Simulation summary

monoclinic Pt1 Sc2 Sn1 [P21/m] was studied in r2SCAN, where its stiffness matrix element C11 equals 174 GPa, its stiffness matrix element C12 equals 82.2 GPa, its stiffness matrix element C13 equals 67.5 GPa, its stiffness matrix element C22 equals 186 GPa, its stiffness matrix element C23 equals 85.6 GPa and its stiffness matrix element C33 equals 121 GPa.

Within r2SCAN, cubic Al6 O16 S1 Sr4 [I-43m] is found to have a ratio of bulk to shear moduli (K/G) of 2.04, a longitudinal acoustic velocity of 6.97 km/s, a S-wave velocity VS of 3.80 km/s, a Debye sound velocity vD of 4.23 km/s, a Debye characteristic temperature of 502 K and a glass limit of κ_lat of 1.3 W/m-K.

Cs2Sn2Ge2O7 [P-3m1] was studied in r2SCAN, where its DOS effective mass md* of the conduction band equals 1.1 m_0, its effective DOS Nc (T = 300 K) equals 3e+19 cm^-3, its splitting between the lowest and second-lowest conduction bands equals 1.78 eV, its hole mass equals 4.2 m_0, its valence band DOS mass equals 9.0 m_0 and its effective density of states for holes at room temperature equals 6.8e+20 cm^-3.

orthorhombic Bi1 O9 P3 [C2221] was studied in r2SCAN shifted to the HSE06 gap+SOC, where its photon energy at which the direct absorption coefficient reaches 1 μm⁻¹ equals 5.39 eV, its calculated absorption onset energy minus bandgap equals 0.05 eV, its photon energy at which the direct absorption coefficient reaches 10 μm⁻¹ equals 5.46 eV, its 589 nm absorption coefficient due to k-conserving transitions equals 0.00 per μm and its ideal solar cell efficiency for a 0.5 μm thick absorber with direct absorption only equals 0.0 %.

monoclinic C3 Ti2 Zr2 [C2/m] was studied in r2SCAN, where its Zr-4d N(EF) per eV per Zr atom equals 0.46, its Ti-3d N(EF) per eV per Ti atom equals 0.68 and its C-2p N(EF) per eV per C atom equals 0.076.

Within r2SCAN+U, triclinic Co2 Cr1 Mn3 O24 P6 [P1] is found to have an energy above the convex hull of 24 meV per atom and a density of 3.58 g/cc.

La6As3PS2 [C2/m] was studied in r2SCAN+rVV10, where its G-modulus equals 45.8 GPa, its modulus of elasticity equals 115 GPa, its Poisson's ratio (μ) equals 0.25, its density equals 5.75 g/cc, its incompressibility K equals 77.6 GPa and its universal elastic anisotropy index equals 1.1.

hexagonal In2 Rh1 Y6 [P-62m] was studied in r2SCAN, where its ⟨V_Bader⟩(Y) equals 20.8 Å3, its ⟨V_Bader⟩(Rh) equals 39.5 Å3 and its ⟨V_Bader⟩(In) equals 43.9 Å3.

Within r2SCAN, CaAu6Zn4 [P-6m2] is found to have a real part of the dielectric function at 633 nm of -21 and an imaginary part of the dielectric function at 633 nm of 13.

Within r2SCAN, orthorhombic B5 Be2 Gd1 O11 [Pna21] is found to have a ⟨V_Bader⟩(Gd) of 14.8 Å3, a ⟨V_Bader⟩(Be) of 1.3 Å3, a ⟨V_Bader⟩(B) of 1.5 Å3 and a ⟨V_Bader⟩(O) of 14.7 Å3.

Within r2SCAN, trigonal Ag1 Au2 Ga2 Sr1 [P-3m1] is found to have an absorptive part of the interband relative permittivity at 3 eV of 10 and an absorptive part of the interband relative permittivity at 5 eV of 4.7.

Within r2SCAN, SrPdO3 [R-3c] is found to have an E(VB) − E(VB−1) of 0.16 eV.